one-shot HSE06 on r²SCAN+rVV10 orbitals and geometries predicts that a polar o-phase (Pca21) ZrO₂ (011) film with 8 layers of metal ions and vacuum on both sides (polar axis [001], H₂O-covered surfaces (5 H₂O/38 Å² each)) (remark: not checked against measurements) has an energy of the crystal that it was cut from relative to the bulk monoclinic (P21/c) phase of 62.4 meV per cation. LDA on r²SCAN+rVV10 geometries predicts that a polar o-phase (Pca21) Hf₀.₅Zr₀.₅O₂ (111) film with 5 layers of metal ions and vacuum on both sides (polar c axis, alternating Hf/Zr planes, 2 × (O → NH) per 45 Å² surface cell on each side) (remark: not checked against measurements) has an energy of the crystal that it was cut from relative to the bulk monoclinic (P21/c) phase of 43.3 meV per cation. r²SCAN+rVV10 gives a freestanding HfO₂ membrane with (112) faces and 8 cation layers, derived from the tetragonal P42/nmc polymorph (each surface loses 1 O per 36 Å² cell and gains 2 F per O lost, hkl referred to a 3.6 × 3.6 × 5.2 Å cell) (remark: not checked against measurements) an energy of the crystal that it was cut from relative to the bulk monoclinic (P21/c) phase of 127.8 meV per cation.